Calculated properties

stepped Cu(100) with a single Cu adatom and a close-packed step having W at every second edge position; RPBE (remark: the same calculation in r2SCAN+rVV10 missed its lab check on metal adatoms; the added element's arrangement is assumed); adsorption energy at the step's foot, from the free atom (negative if bound) -2.999 eV
a single Ru adatom at an A step (with a square microfacet), with Ag in every third site of its edge, of Ru(0001); PBEsol (remark: the same calculation in r2SCAN+rVV10 missed its lab check on metal adatoms; the adatom is metastable, as it's lower once it enters or rearranges the surface; the added element's arrangement is assumed); adsorption energy at the step's foot, from the free atom (negative if bound) -7.424 eV